Task: estimate the r2SCAN+D3(BJ) result for IrTeI (P3m1, No. 156).
Answer: density 8.897 g/cm³, mean distance to the nearest neighbour 2.671 Å, lattice constant a 3.931 Å, lattice constant c 6.231 Å and mean distance from the I site to its 3 nearest neighbours 2.744 Å

Q: What does DFT (PBEsol) give for Zn$_2$MgSbAs (C2/m, No. 12)?
A: The density is 5.580 g/cm³, the mean distance to the nearest neighbour is 2.613 Å, the lattice constant a is 15.62 Å, the lattice constant b is 4.158 Å, the lattice constant c is 7.261 Å and the β of the conventional cell is 117.4 °.